DFT results

When Cu solute at the (21-31) twin boundary in hexagonal close-packed Ru (substituting for Ru 1.3 Å from the boundary plane, one solute atom per 0.93 nm²) is calculated with DFT (r2SCAN) (remark: this method missed its lab check), the segregation energy from substitutional solution in bulk ruthenium (negative when the solute is bound) is -0.62 eV.